First-principles data

According to DFT-HSE06, HfPtPdCu (I-4m2) has an electronic DOS in a window of about ±0.2 eV centered on the Fermi energy of 0.305 states/eV per atom and a ⟨vF⟩ of 6.661 10⁵ m/s.

According to DFT-PBEsol, Heusler SnRu2Ti (remark: without LO-TO splitting) has a top zone-centre optical mode of 228 cm^-1.

According to vdW-DF2, Ta4PdPt5 (Amm2) has an electronic DOS in a window of about ±0.4 eV centered on the Fermi energy of 0.738 states/eV per atom and a formation energy referenced to the I4/mmm phases of Ta2Pd3 and Ta2Pt3 of -15.59 meV/atom.

At the DFT-r2SCAN level, the tungsten molybdenum carbide W4MoC4 (I4/m) shows an electronic DOS in a window of about ±0.2 eV centered on the Fermi energy of 0.546 states/eV per atom.

At the r2SCAN+D3(BJ)-ATM level, the lanthanum bismuth aluminum oxide LaBiAl2O6 (I4mm) (remark: doubtful: the cell and its end members may not have kept one structure) shows a formation energy referenced to the P4mm phases of BiAlO3 and LaAlO3 of 8.783 meV/atom.

At the WC level, Mg3Se2Te (Imm2) shows an E_form of -1.11 eV atom⁻¹.

At the DFT-PBEsol level, HfMnCuRh (F-43m) shows a frequency of the lowest Γ-point optical mode (negative values denote imaginary frequencies) of 120.5 cm^-1.

At the DFT (LDA) level, TiSi3C4 (P3m1) (+2.4% uniaxial deformation along [0001], cell otherwise fixed) shows a theoretical Eg of 0.77 eV.

According to DFT-PBEsol, the magnesium lead selenide Mg3PbSe4 (Pmmm) has a hole conductivity effective mass (directional harmonic mean) of 0.272 m_e, a G_VRH of 35.67 GPa, an E_Hill of 89.47 GPa, a VRH Poisson's ratio of 0.254 and a vL (polycrystal) of 4.449 km/s.

According to DFT-PBEsol, the zirconium titanium arsenide ZrTiAs (I4/mmm) has a V/N of 17.2 A^3/atom.

According to DFT-HSE06, Y2Ni2Ga intermetallic (Immm) (ε_biax = +0.75% in the (001) plane) has a V/N of 18.6 A^3/atom.

According to r2SCAN-L, the hafnium tungsten nitride HfW2N (Cmmm) has an electronic DOS in a window of about ±0.2 eV centered on the Fermi energy of 0.693 states/eV per atom and a ⟨vF⟩ of 3.443 10⁵ m/s.

At the GFN1-xTB (tight binding) level, Al2In2NAs3 (P-4m2) (remark: without LO-TO splitting) shows a top zone-centre optical mode of 421 cm^-1.

At the DFT-HSE06 level, MgCdInBi intermetallic (Pmmm) (-1.6% strain applied along the [001] axis) shows a V/N of 25.5 A^3/atom.

According to DFT-PBEsol, the potassium yttrium niobium oxide KY2NbO6 (C2/m) (remark: without LO-TO splitting) has a top zone-centre optical mode of 789 cm^-1.

At the DFT-PBEsol level, VRuFe4 (F-43m) (remark: doubtful) shows a frequency of the lowest Γ-point optical mode (negative values denote imaginary frequencies) of 96.20 cm^-1.